Calculations on CF4 adsorbed on amorphous InGaZnO4 with 6.9 OH per nm² (coverage 0.86 per nm², intact) with rev-vdW-DF2//r²SCAN+rVV10 (remark: not checked against measurements; one small patch, and a learned potential made the glass; the surface is metastable, as it has a lower form) yield an E$_{slab}$+ads − E$_{slab}$ − E$_{ads}$,free of -0.22 eV.
With rev-vdW-DF2, we obtain for the band of the C-C stretch of CH3 bonded to C (mixed with the N-C stretch of CH3 bonded to N; one mode per cell) at the reacting site after the step O-H* + Hf(NEtMe)4 → O-Hf(NEtMe)3* + HNEtMe on a-SiO$_2$ surface at a coverage of 4.1 OH/nm² (lateral cell size 1.5 nm²) (remark: such values missed their lab check in r2SCAN+rVV10; one small patch, and a learned potential made the glass; the product may have lower forms) a harm. freq. of 1016 cm⁻¹.